Calculations on the Te_O defect in corundum (aluminum oxide) (net spin 1 μB at charge +3 and 0 μB at charge +2, in a metastable form at charge +3) with HISS (remark: one charge is never the lowest (negative U); such values missed their lab check) yield a relaxation energy (charge +3, from the geometry of charge +2) of 1.35 eV, a Huang Rhys factor (charge +3, from the geometry of charge +2) of 28, an effective phonon energy (charge +3, along the +3/+2 configuration coordinate) of 38 meV, a relaxation energy (charge +2, from the geometry of charge +3) of 1.53 eV, a Huang Rhys factor (charge +2, from the geometry of charge +3) of 32 and an effective phonon energy (charge +2, along the +3/+2 configuration coordinate) of 40 meV.

With RPBE, we obtain for intact Si–O bond near the amorphous HfO₂/amorphous SiO₂ interface (1.3 Å into the amorphous SiO2 from interface 1, total charge 0, reaction: among the atoms of Si-O + HCl, a step that breaks Cl-H and forms O-H and Si-Cl) (remark: one path at one site in one model; a more direct path may be much lower; the climb out of an intermediate well exceeds this barrier; more than one step, with one saddle converged; not checked against measurements) a reverse barrier of 0.29 eV.

With r2SCAN+rVV10, we obtain for (Si, C)-codoped zb-Al₀.₇₅Sc₀.₂₅N (Si on 2.08% of cation sites, C on 2.08% of anion sites) (stress-free, one quasi-random Al35Sc12SiCN47 cell) an effective coordination number of Al of 4.0, a mean bond length of Al of 1.909 Å, an effective coordination number of Sc of 4.0, a mean bond length of Sc of 2.066 Å, an effective coordination number of Si of 4.0 and a mean bond length of Si of 1.804 Å.

With ωB97M-V/SMD//B3LYP-D4, we obtain for aqueous HF₂⁻ attack on the Si-H bond of Si(SiH₃)(OH)₂-H, a cluster model of silicon, in the presence of NH₄⁺ (3 further explicit waters, etchant at 1 mol/L, its parts already together, associative path) (remark: this method missed its lab check) a Gibbs energy of the reactant complex relative to the separated reactants (25 °C) of 16.6 kJ/mol, a Gibbs energy of the first transition state relative to the separated reactants (Si-F forms, 25 °C) of 52.1 kJ/mol, a Gibbs energy of the intermediate relative to the separated reactants (adduct, 25 °C) of 31.9 kJ/mol, a Gibbs energy of the second transition state relative to the separated reactants (Si-H breaks and 2 H transfers, 25 °C) of 65.5 kJ/mol and a Gibbs energy of the product complex relative to the separated reactants (25 °C) of -84.5 kJ/mol.

With HSE06 hybrid DFT, we obtain for In on Zn's site in MgZnO2 [Pmc21] (an ordered alloy) a distance from the In atom to its nearest neighbour, O (charge +1) of 2.04 Å and a displacement of the In atom from the lattice site (charge +1) of 0.05 Å.

With r2SCAN meta-GGA, we obtain for an O atom (bonded to 1 In, 1 Ga and 1 Zn; 1.52 Å from the defect) at interstitial H (charge -1; as a hydroxyl; nearest metals Ga at 2.3 Å, Zn at 2.6 Å, Ga at 2.6 Å, In at 2.8 Å and In at 2.8 Å) in amorphous InGaZnO_x (In/Ga/Zn molar ratio 2/1/3) (remark: such values missed their lab check; a learned potential made the glass; metals trap two of the electrons, and in HSE06 such forms are almost never as stable as charge +1; includes a lasting rearrangement of the glass) a quadrupole coupling C_Q of ¹⁷O of 2.71 MHz and a field-gradient asymmetry η of 0.38.

Calculations on the band of the antisymmetric N-C stretch of CH3 bonded to N (one mode per cell) at the reacting site after the step N-H* + SiMe2(NMe2)2 → N-SiMe2(NMe2)* + HNMe2 on β-Si3N4(0001) with 6.0 NH2 and 6.0 NH per nm² (1.5 nm² cell) with rev-vdW-DF2 (remark: the product may have lower forms) yield a mean length of the stretching bonds of 1.457 Å.

Calculations on the Kᵢ–B_Si pair in alpha-quartz silicon dioxide [P3₂21] (charge +1, spin 1/2, about C1 symmetry, nucleus: Si with 4 O at 1.59 to 1.65 Å, 1.65 Å from the atom with the most spin) with DD-PBE0 on HSE06 geometries (remark: the isotropic part lacks core polarization) yield an isotropic ²⁹Si hyperfine coupling a of 36.9 MHz and an axial ²⁹Si hyperfine coupling b (A∥ = a + 2b) of -0.77 MHz.